Computed values

[PBEsol on HSE06 geometries] α-quartz SiO2 (P3221), Mg on Si's site next to N on O's site, charge -1, spin 1, about C1 symmetry, nucleus: O with 2 Si at 1.60 to 1.61 Å, 2.7 Å from the atom with the most spin: isotropic ¹⁷O HFCC = -4.92 MHz, ¹⁷O anisotropic hfi parameter (A∥ − a)/2 = -2.11 MHz, ¹⁷O nuclear quadrupole coupling e²Qq/h = -4.88 MHz, spin density integrated over the atom's Voronoi cell = 0.029 electrons
[DFT-r2SCAN] Sc-doped wurtzite GaN with Sc on 25% of cation sites, film orientation (0001), -1% biaxial strain, single quasi-random Ga36Sc12N48 supercell, mono-domain (remark: not checked against measurements): second-order elastic constant C11 = 310 GPa, second-order elastic constant C12 = 148 GPa, second-order elastic constant C13 = 121 GPa, second-order elastic constant C33 = 292 GPa, second-order elastic constant C44 = 77 GPa
[r²SCAN ΔSCF on r²SCAN+rVV10 geometries] (111) surface of iridium with 25% of its fcc hollows occupied by oxygen in a 2×2 superstructure, surface Ir atom (bonded to H and 9 Ir; 1.2 Å below the adsorbate-free surface's top heavy atom) beside intact adsorbed SiHMe3, adsorbed at a surface density of 0.98 × 10¹⁴ per cm² (remark: its lab check passed, but had no case like this; at best metastable, as a reacted form is lower): Ir 4f7/2 binding energy (referenced to the Fermi level, calibrated to one measured line) = 60.47 eV, Ir 4f7/2 chemical shift referenced to the substrate's own Ir 4f7/2 line = -0.34 eV, initial-state part of BE(Ir 4f7/2) − BE(substrate Ir 4f7/2) = -0.47 eV, final-state (screening) contribution to the Ir 4f7/2 binding energy shift from the substrate line = 0.13 eV
[ωB97M-V//r²SCAN+rVV10] β-Si3N4(0001) terminated with 6.0 NH2 and 6.0 NH groups per nm², reaction N-H* + MgCp2 → N-Mg(C5H5)* + CpH (first ligand exchange), 1.50 nm² simulation cell (remark: not checked against measurements; includes a rearrangement after desorption): desorption energy of the gaseous product = -0.20 eV
[DFT-PBEsol] Zn dopant at the coincident-lattice interphase boundary between Ru(0001) and body-centred cubic Ta(110), one solute per 0.76 nm² of interface, lattice-matched at 6:5 surface cells with a 19.5° twist, mismatch strain of 0.2% and -1.8% taken up by Ta (remark: not checked against measurements; an idealized interface, with no sites tried inside the Ta): minimum segregation energy over all sites, relative to a substitutional site in bulk Ru (negative if bound) = -0.44 eV
[r²SCAN+rVV10] H/O/TiN(111) with a full O layer on the next-layer N sites and an H:O ratio of 1:3, H sitting on O, tricarbonyl(trimethylenemethane)ruthenium adsorbed on a full inhibitor layer of trimethoxy(propyl)silane (bound by Si(nPr)(OMe)3 + H* → SiC5H13O2* + CH4O; 1.8 per nm²), less one molecule per cell,, 1.62 nm² periodic slab model: shortest carbon–hydrogen distance, from the molecule to the surface = 2.22 Å, z(Ru, precursor) − z(top heavy atom, undisturbed layer) = 0.2 Å, Q_Bader(adsorbate) = 0.01 e
[rev-vdW-DF2] reaction SiH2F* → SiH2* + F* on Ru/Si-terminated CsCl-type RuSi(110): length of the breaking F-Si bond in the transition state = 2.42 Å, absolute value of the transition-state imaginary frequency, frozen slab = 95 1/cm, net Bader charge of the adsorbate at the transition state = -0.40 e, zero-point vibrational energy correction to the forward reaction barrier = -0.04 eV
[r²SCAN with HSE06 band edges] 4H-carborundum, Re at the C position, substitutional site 2a, coordination number 4 with Si ligands, mean bond length at the site 1.89 Å (remark: spin-orbit coupling matters here, and is left out; less sure for a partly filled d or f shell; a charge may not be stable; the host's gap may be too narrow): trap level E_t − E_v (+/2+) = 0.90 eV, trap depth E_c − E_t (+/2+) = 2.24 eV
[r²SCAN+rVV10//rev-vdW-DF2] the reaction Ta(C2H5)I4* → Ta(C2H4)I4* + H* on Al-terminated Al3Ta(110) (remark: the same calculation in rev-vdW-DF2 missed its lab check): energy barrier for the surface reaction from the adsorbed initial state = 1.37 eV
[DD-r²SCAN] monoclinic InGaZnO4 (indium gallium zinc oxide) (P2/m, no. 10), Ga-vacancy pair (Ga_Zn–Vac_In), no cation disorder, lowest-energy defect geometry at each charge (remark: the supercell may bias an open shell's anisotropy; not checked against measurements): lowest principal value of the elastic dipole tensor for q = -1, E_F = E_VBM (positive = expansive) = -4.7 eV, elastic dipole tensor, middle principal component, q = -1, E_F at VBM, positive if the defect expands the lattice = -0.7 eV, largest principal elastic dipole component, q = -1, Fermi level referenced to and set at the VBM (positive sign for lattice dilation) = 2.5 eV
[r²SCAN+rVV10] wurtzite GaN doped with Ti (12.5% of cation sites), charge-compensated by cation vacancies (4.17% of cation sites), no applied stress, one SQS realization with cell contents Ga40Ti6N48 (remark: not checked against measurements): square of the thickness-mode electromechanical coupling factor k_t = 2.9 %
[DFT-r2SCAN] polar orthorhombic (Pca21) Hf0.5Zr0.5O2 with Gd on 6.25% of the cation sites and Ta on 6.25% of the cation sites, stress-free, one quasi-random Hf14Zr14Gd2Ta2O64 cell, uniform polarization reversal with oxygen crossing the cation planes, through Pbcm (remark: not checked against measurements): polarisation switching barrier = 152.8 meV per formula unit, E_reversed − E_initial (dopants fixed in place) = 0.5 meV per formula unit, P_s = ΔP/2 along the c axis = 68.6 μC/cm2